WRh2Al (P4/mmm), +2% biaxial strain in the (100) plane | PET-OMat-S (machine-learned potential) | atomic volume 14.6 Å³ per atom
SrPbHf2O6 (Pmma), Pmma order with 67% unlike pairs | HSE | median optical transition energy E_med 8.389 eV